We ran r²SCAN on a (112̄0)-oriented Al₂InP₂Sb surface (P3m1, #156) (4.1 Å thick film) and found that its valence band maximum below the vacuum level is 5.8 eV. When a (010)-oriented Sr₅N₂S₂ surface (C2/m, #12) (7.3 Å thick film) is calculated with PBEsol, the valence band maximum below the vacuum level is 3.0 eV. When a (010)-oriented SnCdTlKTe₄ surface (I222, #23) (4.2 Å thick film) is calculated with HISS, the valence band maximum below the vacuum level is 6.0 eV. We ran HSE06 on a (110)-oriented HfIn₂Cl₂Br₄ surface (C2/m, #12) (11.7 Å thick film) and found that its valence band maximum below the vacuum level is 6.9 eV.